Simulation summary

| Formula | Symmetry | System | Method | Remark | Result |
|---|---|---|---|---|---|
| HfAgSn2 | P4/mmm | - | LDA | - | density of states within about 0.2 eV of the Fermi level 0.470 states/eV per atom; mean Fermi velocity 5.590 10⁵ m/s |
| Hf2V3Pt | R-3m | - | mBEEF | - | density of states within about 0.2 eV of the Fermi level 0.772 states/eV per atom |
| L1₁-ordered PtCu | - | at 9 GPa | LDA (VWN) | - | density of states within about 0.2 eV of the Fermi level 0.415 states/eV per atom; mean Fermi velocity 7.520 10⁵ m/s |
| hexagonal MoNbS₂Se₂ | P6̄m2 | in the MoVS₂Se₂ lattice | PBEsol | - | density of states within about 0.2 eV of the Fermi level 0.559 states/eV per atom |
| cubic Sc₃MgO | Pm3̄m | - | r2SCAN | - | density of states within about 0.2 eV of the Fermi level 0.520 states/eV per atom; Drude plasma energy (mean over directions) 2.843 eV; resistivity times mean free path, ρλ (mean over directions) 20.27 10⁻¹⁶ Ω m² |
| tetragonal MgCuO₂ | P4/mmm | - | PBEsol | - | density of states within about 0.2 eV of the Fermi level 0.174 states/eV per atom; mean Fermi velocity 6.528 10⁵ m/s; elastic constant C11 394.6 GPa; elastic constant C12 233.4 GPa; elastic constant C13 5.87 GPa; elastic constant C33 243.9 GPa |
| tetragonal MoRu₂Ni₂ | I4mm | +4.5% shear deformation between [001] and [110] | HSE06 | - | density of states within about 0.2 eV of the Fermi level 0.804 states/eV per atom; energy relative to the unstrained cell 14.51 meV/atom; shear stress 8.170 GPa |
| trigonal SnGe | P3̄m1 | at 2 GPa | optB88-vdW | - | density of states within about 0.2 eV of the Fermi level 0.223 states/eV per atom; mean Fermi velocity 4.248 10⁵ m/s |
| tetragonal Sc₂RuPt | P4/mmm | biaxially strained by +3% in the (100) plane | r2SCAN | doubtful | density of states within about 0.2 eV of the Fermi level 0.225 states/eV per atom; mean Fermi velocity 5.425 10⁵ m/s |
| cubic HfIn₃N₄ | Pm3̄m | - | HSE06 | - | density of states within about 0.2 eV of the Fermi level 0.243 states/eV per atom |
| ScTiW | Imma | - | HISS | - | density of states within about 0.2 eV of the Fermi level 1.054 states/eV per atom |
| monoclinic VSi₃C₄ | Cm | - | optB88-vdW | - | density of states within about 0.2 eV of the Fermi level 0.313 states/eV per atom; spin polarisation near the Fermi level 74.85 %; largest spin moment on one atom 0.855 μB |